Simulation summary

monoclinic HfO2 [P21/c], interstitial B, charge -2, spin 1/2, about C1 symmetry, nucleus: Hf with 7 O at 2.03 to 2.29 Å and 1 B at 2.55 Å, 2.55 Å from the atom with the most spin; DD-PBE0 on HSE06 geometries (remark: this charge is never the stable one); spin-up minus spin-down electron count in the atom's Voronoi cell 0.148 electrons
4H-silicon carbide, V$_{\mathrm{C}}$–Mg$_{\mathrm{Si}}$ center, 4H polytype, charge -1, spin 1/2, on the hexagonal site of C and the quasi-cubic site of Si, about Cs symmetry, nucleus: Si with 4 C at 1.88 to 1.89 Å, 3.01 Å from the atom with the most spin; PBEsol on HSE06 geometries; spin-up minus spin-down electron count in the atom's Voronoi cell 0.022 electrons
disilicon dinitride oxide (Si$_2$N$_2$O) [Cmc2$_1$], V$_{\mathrm{N}}$–F$_{\mathrm{O}}$ center, charge -1, spin 1/2, about C1 symmetry, nucleus: Si with 1 O at 1.66 Å, 2 N at 1.78 to 1.81 Å and 1 Si at 2.52 Å, 3.01 Å from the atom with the most spin; HSE06 hybrid DFT; spin-up minus spin-down electron count in the atom's Voronoi cell 0.130 electrons; l = 0 projected spin population in the atom's PAW sphere -0.002 electrons; local p-channel spin population (PAW-sphere projection) 0.017 electrons; d-orbital spin population in the atom's PAW sphere 0.019 electrons
alpha-quartz silica, Cu$_{\mathrm{i}}$, charge +2, spin 1/2, about C1 symmetry, nucleus: Si with 4 O at 1.57 to 1.69 Å, 2.76 Å from the atom with the most spin, the lower in isotropic coupling's size of 2 such; DD-PBE0 on HSE06 geometries; spin-up minus spin-down electron count in the atom's Voronoi cell 0.000 electrons
diamond cubic silicon [Fd$\bar{3}$m], H$_{\mathrm{i}}$–Pt$_{\mathrm{Si}}$ center, charge 0, spin 1/2, about Cs symmetry, nucleus: Si with 4 Si at 2.36 to 2.38 Å, 3.89 Å from the atom with the most spin, mean of 2 alike; r2SCAN on HSE06 geometries; spin-up minus spin-down electron count in the atom's Voronoi cell 0.021 electrons
β-silicon nitride, C$_{\mathrm{i}}$, charge 0, spin 1, about Cs symmetry, nucleus: Si with 4 N at 1.72 to 1.74 Å, 3.3 Å from the atom with the most spin, mean of 2 alike; HSE06 hybrid DFT; spin-up minus spin-down electron count in the atom's Voronoi cell 0.001 electrons; l = 0 projected spin population in the atom's PAW sphere 0.001 electrons; local p-channel spin population (PAW-sphere projection) 0.001 electrons
wurtzite zinc oxide, N$_{\mathrm{O}}$–Cu$_{\mathrm{Zn}}$ center, charge 0, spin 1, about C1 symmetry, nucleus: Cu with 1 N at 1.82 Å and 3 O at 1.98 to 2.02 Å, part of the defect and with the most spin; DD-PBE0 on HSE06 geometries; spin-up minus spin-down electron count in the atom's Voronoi cell 0.777 electrons
A-type lanthanum oxide, N$_{\mathrm{O}}$, charge 0, spin 1/2, on the O site with 6 La at a mean 2.73 Å, about D3d symmetry, nucleus: La with 6 O at 2.35 to 2.73 Å and 1 N at 2.76 Å, 2.76 Å from the atom with the most spin, mean of 6 alike; HSE06 hybrid DFT; spin-up minus spin-down electron count in the atom's Voronoi cell 0.006 electrons; local p-channel spin population (PAW-sphere projection) 0.003 electrons; f component of the site's PAW-sphere spin magnetisation 0.002 electrons
HfSiO4 [I41/amd], vacancy of Si, charge -2, spin 1, about C2 symmetry, nucleus: Hf with 8 O at 2.05 to 2.27 Å, 2.05 Å from the atom with the most spin, mean of 2 alike; DD-PBE0 on HSE06 geometries (remark: this charge is never the stable one); spin-up minus spin-down electron count in the atom's Voronoi cell -0.004 electrons
zinc-blende indium phosphide [F$\bar{4}$3m], V$_{\mathrm{In}}$, charge -1, spin 1, about C2v symmetry, nucleus: In with 4 P at 2.55 to 2.57 Å, 2.56 Å from the atom with the most spin, mean of 6 alike; r2SCAN on HSE06 geometries (remark: a lower, rearranged state exists; the ground state is unsure); spin-up minus spin-down electron count in the atom's Voronoi cell 0.003 electrons